First-principles data

L12 NbRh3, substitutional tin impurity at the niobium site, doped with 11.1% tin / r2SCAN / density of states within about 0.4 eV of the Fermi energy 0.617 states/eV per atom
Cr3PtN [Pm-3m, #221] / HSE06 (remark: not the ground state; doubtful) / density of states within about 0.4 eV of the Fermi energy 0.603 states/eV per atom
L12 TiCo3 [Pm-3m, #221], substitutional gold impurity at the cobalt site, on 1 of 24 sublattice sites / PBEsol (remark: doubtful) / density of states within about 0.4 eV of the Fermi energy 1.147 states/eV per atom / spin polarization near E_F -48.15 % / total magnetic moment per cell 18.84 μ_B / highest spin magnetic moment among all atomic sites 1.052 μ_B
Zr4V2C3N3 [P3m1, #156] / LDA / density of states within about 0.4 eV of the Fermi energy 0.464 states/eV per atom / highest spin magnetic moment among all atomic sites 0.002 μ_B
niobium monosulfide (NbS) [P3m1, #156], substitutional hafnium impurity at the niobium site, on 1 of 18 sublattice sites / rev-vdW-DF2 / density of states within about 0.4 eV of the Fermi energy 0.595 states/eV per atom
ZrTe3 [P21/m] / HSE06+D3(BJ) / density of states within about 0.4 eV of the Fermi energy 0.221 states/eV per atom
Ti2NbAl9 [I4/mmm, #139] / r2SCAN+SOC / density of states within about 0.4 eV of the Fermi energy 0.333 states/eV per atom
PdIn2 [I4/mcm, #140] / LAK / density of states within about 0.4 eV of the Fermi energy 0.396 states/eV per atom
H-phase Ti2AlN / r2SCAN+rVV10 / density of states within about 0.4 eV of the Fermi energy 0.423 states/eV per atom
Au5Ag4Zn4 [P-1, #2], neutral zinc vacancy, supercell size: 26 atoms / PBEsol / density of states within about 0.4 eV of the Fermi energy 0.296 states/eV per atom
RhPtPdSn [Pmmm, #47], neutral antisite platinum on the rhodium sublattice, supercell size: 32 atoms / HSE06 / density of states within about 0.4 eV of the Fermi energy 0.576 states/eV per atom
LaCr2Si2C [P4/mmm], neutral Si-on-Cr antisite, 24-atom cell / PBEsol / density of states within about 0.4 eV of the Fermi energy 0.625 states/eV per atom / spin polarization near E_F 6.27 % / total magnetic moment per cell 2.338 μ_B / highest spin magnetic moment among all atomic sites 0.661 μ_B
Cu2ZrTe3 [C2/m, #12], substitutional bismuth impurity at the tellurium site (next to 2 Cu and 2 Zr), on 1 of 12 sublattice sites / HSEsol / density of states within about 0.4 eV of the Fermi energy 0.190 states/eV per atom
Zr2SbP [P6_3/mmc, #194], substitutional scandium impurity at the zirconium site, on 1 of 16 sublattice sites / r2SCAN / density of states within about 0.4 eV of the Fermi energy 0.351 states/eV per atom
MgYAu2Zn2 [P-3m1, #164], substitutional gallium impurity at the zinc site, on 1 of 12 sublattice sites / PBEsol / density of states within about 0.4 eV of the Fermi energy 0.454 states/eV per atom
In5Sn3 [P4/mmm, #123], substitutional lead impurity at the tin site (site 1 of 2), doped with 16.7% lead / AM05 / density of states within about 0.4 eV of the Fermi energy 0.490 states/eV per atom
C11b Cr2Al [I4/mmm], W substituting for Cr, 1 in 18 / SCAN+rVV10 / density of states within about 0.4 eV of the Fermi energy 0.699 states/eV per atom
Y5NiPb3 [P6_3/mcm, #193], substitutional gold impurity at the nickel site, on 1 of 4 sublattice sites / r2SCAN+rVV10 / density of states within about 0.4 eV of the Fermi energy 0.667 states/eV per atom
CaPtGa [P-6m2, #187] / r2SCAN-L / density of states within about 0.4 eV of the Fermi energy 0.550 states/eV per atom
rutile vanadium dioxide [P4_2/mnm, #136], substitutional selenium impurity at the oxygen site, doped with 12.5% selenium / PBEsol (remark: doubtful: this method may have relaxed the cell to another structure than the given one) / density of states within about 0.4 eV of the Fermi energy 0.583 states/eV per atom / spin polarization near E_F 35.04 % / total magnetic moment per cell 2.332 μ_B / highest spin magnetic moment among all atomic sites 1.018 μ_B
V2HfTa2C5 [R3m, #160] / HISS / density of states within about 0.4 eV of the Fermi energy 0.215 states/eV per atom
mitrofanovite Pt3Te4, substitutional vanadium impurity at the platinum site (next to 3 Pt and 3 Te), on 1 of 12 sublattice sites / HSE12s / density of states within about 0.4 eV of the Fermi energy 0.272 states/eV per atom
NbRh [P4/mmm, #123], substitutional titanium impurity at the niobium site, on 1 of 16 sublattice sites / HSE06 / density of states within about 0.4 eV of the Fermi energy 0.683 states/eV per atom
AlB2-type chromium diboride, substitutional titanium impurity at the chromium site, on 1 of 8 sublattice sites / HSE06 / density of states within about 0.4 eV of the Fermi energy 0.162 states/eV per atom / spin polarization near E_F 22.98 % / total magnetic moment per cell 15.51 μ_B / highest spin magnetic moment among all atomic sites 2.443 μ_B